Calculated properties

crystal, space group, functional, result, measured
Ca2Fe2O5, Pmc21, r²SCAN+U, density ρ 3.97 g/cm^3, Ca2Fe2O5 (Pnma): density 4.01 g/cm³
Rb2AuI7, I4/mmm, r²SCAN+rVV10, density ρ 4.60 g/cm^3; signed distance to the hull of all other phases (positive above) 54 meV/atom; cohesive energy 2.25 eV/atom, -
BaMgSn, P4/nmm, r²SCAN+rVV10, density ρ 4.74 g/cm^3; cohesive energy 3.22 eV/atom; density of states at the Fermi level 0.09 per eV per atom, -
ReGa2Ge, P21/c, PBE, density ρ 8.83 g/cm^3; signed distance to the hull of all other phases (positive above) -29 meV/atom; cohesive energy 4.30 eV/atom, -
Y2BiAs, Fd-3m, r2SCAN, density ρ 6.86 g/cm^3; signed distance to the hull of all other phases (positive above) 32 meV/atom; cohesive energy 4.79 eV/atom; density of states at the Fermi level 0.11 per eV per atom, -
CoMnTe2, Pccm, r²SCAN+rVV10, density ρ 5.77 g/cm^3; signed distance to the hull of all other phases (positive above) 113 meV/atom; cohesive energy 3.60 eV/atom, -
Ho3Hg, Pnma, r2SCAN, density ρ 9.99 g/cm^3; density of states at the Fermi level 0.50 per eV per atom, -
Mn5O6, C2/m, r²SCAN+U, density ρ 4.91 g/cm^3; signed distance to the hull of all other phases (positive above) 40 meV/atom, -
Tl5InS3, P3, r²SCAN+rVV10, density ρ 7.83 g/cm^3; signed distance to the hull of all other phases (positive above) 52 meV/atom; cohesive energy 3.04 eV/atom, -
Y3Pt4In4, Immm, PBE, density ρ 10.27 g/cm^3; signed distance to the hull of all other phases (positive above) 59 meV/atom; cohesive energy 4.86 eV/atom; density of states at the Fermi level 0.54 per eV per atom, -
Li4SmMg4Cd, P4/m, r2SCAN, density ρ 2.95 g/cm^3; density of states at the Fermi level 0.557 per eV per atom, -
Sc4Os7As6, Im-3m, r2SCAN, density ρ 12.13 g/cm^3; cohesive energy 5.91 eV/atom; density of states at the Fermi level 0.607 per eV per atom, -